First-principles data

Crystal & Method & Remark & Cu vacancy migration energy along [1-10] [eV] & Cu vacancy migration energy along [11-2] [eV] & Diffusion barrier of the Cu self-interstitial along [1-10] [eV] \\
\hline
Cu self-diffusion along the Σ9 (111)/(-1-15)[1-10] asymmetric tilt grain boundary in fcc Cu & RPBE & the same calculation in r2SCAN missed its lab check & 0.25 & 0.60 & 0.18 \\